Calculated properties

Q: What does PBEsol give for Al-site Sn (4-fold site) in a sheet of Al₂CuS₄ (1/8 substitution) (remark: doubtful)?
A: The work function Φ is 6.64 eV.

Task: estimate the optB88-vdW result for the (001) surface of Ru2Rh (space group Cmcm) (8.5 Å film).
Answer: work function Φ 5.35 eV

Q: What does PBE+D3(BJ) give for a sheet of FeS (space group P4/nmm) (2 layers) (remark: doubtful)?
A: The work function Φ is 4.82 eV.

Task: estimate the PBEsol result for HfNi₂Si₂ (100) (space group I4/mmm) (5.6 Å thick film).
Answer: work function Φ 4.69 eV

Task: estimate the PBE result for the (100) surface of Co2GeSi (space group P21) (4.5 Å film).
Answer: work function Φ 4.52 eV

Q: What does revPBE give for a slab cut parallel to the (110) plane of CoGa (around 12 Å in thickness)?
A: The work function Φ is 4.54 eV.

Task: estimate the LDA result for Sb substituting for S (site 6 of 10) in a sheet of Hf2ZrNb2S10 (5% Sb) (remark: doubtful).
Answer: work function Φ 5.70 eV

Q: What does PBEsol give for CNTaTi (112̄0) (space group R3m) (9.2 Å thick film)?
A: The work function Φ is 3.68 eV.

Task: estimate the LDA result for a (010)-oriented surface of titanium monosilicide (TiSi) (space group Cmmm) (8.2 Å thick film).
Answer: work function Φ 3.83 eV

Task: estimate the PBEsol result for a (001)-oriented surface of cobalt (Co) (space group Fm3̄m) (10.4 Å thick film).
Answer: work function Φ 4.80 eV
Experiment gives Co (fcc, Fm-3m) a work function of 5 eV.

Q: What does PW91 give for a slab cut parallel to the (101̄0) plane of BiIn₂Te₃ (thickness ≈ 8 Å, indexed as {211} in the underlying cubic cell, Y substituted for the outermost In)?
A: The work function Φ is 4.92 eV.

Task: estimate the PBE result for a slab cut parallel to the (110) plane of indium phosphide (InP) (about 10 Å thick, with gallium in place of the outermost indium).
Answer: work function Φ 5.00 eV